1. (001)-oriented Fe2VB4 surface (No. 71): r2SCAN work function Φ 4.24 eV
2. AgSbSeO2F6 (No. 14): HSE06 theoretical min. direct gap 3.09 eV
3. Fe11O12 (No. 2): r2SCAN+U free energy of adsorption ΔG_ads of OH 0.39 eV, η_OER 0.65 V, ΔG_O* − ΔG_OH* 1.88 eV, absolute deviation of ΔG_O − ΔG_OH from 1.6 eV 0.28 eV
4. Sr3GdRhO6 (R-3c): r2SCAN shear modulus 64 GPa, elastic modulus (E) 162 GPa